Ti(N(CH3)2)2(HCl)(NH)Cl adsorbed on N/Ti-terminated TiN(100) | rev-vdW-DF2 | shortest bond from adsorbate Ti to surface N: 1.97 Å | shortest bond from adsorbate Ti to surface Ti: 2.84 Å | shortest bond from adsorbate N to surface Ti: 2.00 Å | shortest bond from adsorbate Cl to surface Ti: 2.60 Å | longest Ti-N bond length within the adsorbate: 2.20 Å | C-N bond length within the adsorbate: 1.47 Å